{"formula": "Br3Cd2Cs2F3", "sg": "R-3m", "xc": "SevenNet-0 (machine-learned potential)", "K0 [GPa]": 35}
{"formula": "tetramanganese nitride (Mn4N)", "sg": "Pm-3m", "case": "-2.4% biaxial strain in the (111) plane", "experiment": "unstrained Mn4N (Pm-3m): saturation moment per atom 0.2 μB", "xc": "GGA-PBE", "remark": "doubtful", "net spin moment [μB per atom]": 0.3}
{"formula": "boron nitride (BN)", "sg": "Fmm2", "experiment": "BN (phase not stated): formation enthalpy -60.1 kcal/mol (298 K, mean of calorimetric and equilibrium measurements)", "xc": "vdW-DF-cx", "remark": "doubtful: it includes the strain energy of another functional's geometry", "enthalpy of formation [eV atom⁻¹]": -1.3}
{"formula": "Al3B5N8", "sg": "Pmm2", "case": "at 6 GPa", "xc": "PBE0@PBE", "calculated direct gap Eg,dir [eV]": 5.109}